Simulation summary

With GGA-PBE, we obtain for tetragonal La2AlGe in I-4m2, tetragonal a heat of formation of -0.63 eV/atom.
With HSE, we obtain for hexagonal yttrium oxysulfide in P-3m1, trigonal a cell volume per atom of 16.3 A^3/atom.
Calculations on CsPt2P2 in I4/mmm with GGA-PBE yield a magnetic moment per atom of 0.00 μB per atom.
With HSE (33% exact exchange), we obtain for SnS (dopant: Na, doping density: 10^19.5/cm³, growth: 650 °C at anion share 1) an acceptor binding energy of 0.00140 eV.
Calculations on the (110) facet of beta-MoNi4 (non-spin-polarized) with r²SCAN+rVV10 yield an E_vac − EF of 4.63 eV.
Calculations on orthorhombic GeS in Pnma with vdW-DF3-opt2 yield a magnetic moment per atom of 0.00 μB per atom.
With r²SCAN+rVV10, averaged at 300 K, we obtain for monoclinic Rb2TiCl4F2 in C2/m, monoclinic an avg. mh* of 1.76 mₑ.
With r²SCAN, we obtain for orthorhombic FeBrCl in P2221, orthorhombic a density ρ of 3.34 g/cm^3, a formation energy with respect to competing phases of 51 meV/atom and a cohesive energy of 3.29 eV/atom.
With spin-polarised PBEsol, we obtain for the strained Ir/Co2/Os1/Ag1 heterostructure (ε = +0.5%) a WF of 4.91 eV and a cap work of separation of 6.41 J m⁻².
Calculations on interstitial H in YAgTe2 in P-421m with r²SCAN+rVV10, against HSE06's band edges yield a defect donor level below the conduction band edge of 0.78 eV, an interstitial hydrogen acceptor energy EA − EV of 0.67 eV and a distance of the deepest charge transition level from the closer band edge of 0.67 eV.
Calculations on Al Σ5(210) with Ca and Zn with GGA-PBE yield a γGB of -0.253 J m⁻², a W_sep of 1.53 J m⁻², an average segregation energy of -0.900 eV per solute and an E_seg (weakest-bound solute) of -0.480 eV.
Calculations on monoclinic Ce4H(NH2)3N4 in Cm, monoclinic with r²SCAN yield a cell volume per atom of 11.1 A^3/atom.
Calculations on KPbF3 in R3c with r²SCAN yield a cell volume per atom of 19.2 A^3/atom.
Calculations on rhombohedral niobium disulfide (NbS2) in R3m, rhombohedral with GGA-PBE yield a magnetic moment per atom of 0.00 μB per atom.
Calculations on the (221) facet of cubic TiRh3H in Pm-3m, cubic with r²SCAN+rVV10 yield a surface energy of 2.78 J m⁻².
Calculations on ThRhP in P-3m1 with r²SCAN yield a density ρ of 10.28 g/cm^3, a cohesive energy of 6.38 eV/atom and a total DOS at the Fermi energy of 0.344 per eV per atom.